{"compound": "Ba-doped monoclinic Hf₀.₅Zr₀.₅O₂ (P21/c) with Ba on 3.12% of cation sites and charge-compensating vacancies on 1.56% of O sites", "system": "clamped to the polar phase's (001) plane at +2% biaxial strain, in its own lowest orientation, one quasi-random Zr16Hf15BaO63 cell", "method": "r2SCAN+rVV10", "effective coordination number (ECN) of O": 3.3, "mean bond length of oxygen atoms [Å]": 2.132}
{"compound": "antipolar orthorhombic (Pbca) Hf0.5Zr0.5O2 with Ge on 3.12% of the cation sites", "system": "stress-free, one quasi-random Zr16Hf15GeO64 cell", "method": "r2SCAN+rVV10", "effective coordination number (ECN) of O": 3.4, "mean bond length of oxygen atoms [Å]": 2.131}
{"compound": "tetragonal (P42/nmc) ZrO2 with Ba on 3.12% of the cation sites and Ta on 6.25% of the cation sites", "system": "stress-free, one quasi-random Zr29Ta2BaO64 cell", "method": "r2SCAN+rVV10", "effective coordination number (ECN) of O": 3.1, "mean bond length of oxygen atoms [Å]": 2.135}
{"compound": "polar orthorhombic (Pca21) Hf0.5Zr0.5O2 with Ti on 3.12% of the cation sites", "system": "stress-free, one quasi-random Zr16Hf15TiO64 cell", "method": "r2SCAN+rVV10", "effective coordination number (ECN) of O": 3.4, "mean bond length of oxygen atoms [Å]": 2.132}